Simulation summary

Task: estimate the HSE06@PBE result for tungstia (space group P$\bar{4}$2$_1$m).
Answer: computed lowest direct band-gap energy E$_{dir}$ 2.797 eV
When WO3 (P21/c) is measured, the smallest direct gap is 3.5 eV (direct optical gap, photoelectrochemical).

Q: What does GW (G₀W₀@PBE) give for Se$_5$S (space group P1) (uniaxial ε_[001] = +2%, ε$_⊥$ = 0)?
A: The computed lowest direct band-gap energy E$_{dir}$ is 1.869 eV.

Task: estimate the PBE0@PBE result for Cs$_2$KInI$_6$ (space group Fm$\bar{3}$m).
Answer: computed lowest direct band-gap energy E$_{dir}$ 2.909 eV

Q: What does LDA give for zirconium disulphide (space group Pca2$_1$)?
A: The computed lowest direct band-gap energy E$_{dir}$ is 1.035 eV.